{"formula": "ScIn3N4", "sg": "Cm", "case": "+2.4% biaxial strain in the (001) plane, other dimensions held", "xc": "GGA-PBE", "average electron effective mass [m_0]": 0.11}
{"formula": "δ′-NbN", "case": "at a pressure of 10 GPa", "xc": "GGA-PBE", "volumetric change [%]": -2.923}